r2SCAN predicts that LiLuO2 (Pca21) has an average volume per atom of 11.1 Å^3/atom. r2SCAN+U predicts that RbFeMoF6 (I-4m2) has a magnetic moment of 0.00 μ_B/atom. r2SCAN+U gives SrFe2O4 (R-3m) a ΔEf of -2.06 eV per atom. r2SCAN+rVV10 predicts that Y2Tc3NiSi4 (P-4m2) has a ΔEf of -0.73 eV per atom. r2SCAN+U+rVV10 gives MnRuOBr4 (P2/m) a ΔEf of -0.93 eV per atom. PBE gives U2IrGa3 (Pmma) a magnetic moment of 0.68 μ_B/atom. r2SCAN gives IrCu (P-6m2) a shear modulus μ of 95 GPa and an elastic modulus of 254 GPa. r2SCAN+rVV10 gives BaCa2Br6 (P2_1/c) a ΔEf of -2.34 eV per atom.